DFT results

r2SCAN+rVV10 run on TiCoCuSi (F-43m) finished: E_form = -0.42 eV/atom
r2SCAN+rVV10 run on ThTiGeO6 (Cm) finished: E_form = -3.12 eV/atom
DFT-r2SCAN run on Mo5B4C (P-4m2) finished: E_form = -0.41 eV/atom
DFT-r2SCAN run on Li3Cu3N2 (R32) finished: E_form = -0.26 eV/atom
DFT-r2SCAN run on SrAl4 (I4/mmm) finished: E_form = -0.26 eV/atom
DFT-HSE06 run on rock salt strontium monotelluride (Fm-3m) finished: E_form = -1.96 eV/atom
DFT-r2SCAN run on Li3Pd4Pb (Cmmm) finished: E_form = -0.43 eV/atom
DFT-PBE run on Pt3GeSi5 (Imm2) finished: E_form = -0.40 eV/atom